Computed values

[RPBE] Cl diffusion along the Rh(111)/Si-terminated 3C-SiC(111) coincidence interface, matched at 4:3 surface cells, rotated by 30°, SiC strained by 0.7% and 0.7% (remark: the same calculation in r2SCAN missed its lab check; an idealized interface; may depend on the cell's width): activation energy in the easiest direction minus the bulk's = -0.25 eV, activation energy in the easiest direction minus the bulk's, plus the segregation energy = -1.33 eV
[r2SCAN] V diffusion along the Σ7 (21-30)[0001] symmetric tilt grain boundary in hcp Ru (remark: this method missed its lab check; may depend on the cell's width): activation energy in the easiest direction minus the bulk's = -2.74 eV, activation energy in the easiest direction minus the bulk's, plus the segregation energy = -3.22 eV
[r2SCAN] Si diffusion along the Σ7(321)[-111] STGB in fcc Rh (remark: this method missed its lab check; may depend on the cell's width): activation energy in the easiest direction minus the bulk's = -0.73 eV, activation energy in the easiest direction minus the bulk's, plus the segregation energy = -1.58 eV
[PBEsol] W diffusion along the Σ19 (116)[1-10] symmetric tilt grain boundary in bcc Mo (remark: the same calculation in r2SCAN missed its lab check; may depend on the cell's width): activation energy in the easiest direction minus the bulk's = -2.93 eV, activation energy in the easiest direction minus the bulk's, plus the segregation energy = -2.92 eV